HSE06 gives a neutral H interstitial in Y3Au2Ag3 (P31m, #157) (supercell of 24 atoms) a density of states within about 0.4 eV of the Fermi level of 0.489 states/eV per atom.
LDA predicts that a neutral vacant Y site (site 1 of 2) in Y3MoC3 (Cmcm, #63) (supercell of 28 atoms) has a density of states within about 0.4 eV of the Fermi level of 0.273 states/eV per atom.